Simulation summary

W5Mo4 (100) surface in No. 12, 14.1 Å film / PBEsol / work function φ: 4.15 eV
Ca, (0001)-oriented film, about 13 Å thick / LDA / work function φ: 3.12 eV
PtAs (10-10) surface in No. 194, 13.4 Å film / PBEsol / work function φ: 4.84 eV
Mn2Hg5, (100) film, about 10 Å thick, with Au for the outermost Hg / PBEsol / work function φ: 4.54 eV
ZrTi5C6 in C2/m, (010) surface, 9.3 Å film / PBEsol / work function φ: 3.92 eV
LaYNi2Ge4 (110) surface in No. 38, 7.4 Å film / MS-B86bl / work function φ: 3.61 eV
InAu2Sb (110) surface in No. 123, 11.2 Å film / PBEsol (remark: doubtful: this method may have relaxed the cell to another structure than the given one) / work function φ: 4.33 eV
LaAu2Ag2 (100) surface in No. 139, 6.0 Å film / r2SCAN+SOC / work function φ: 3.54 eV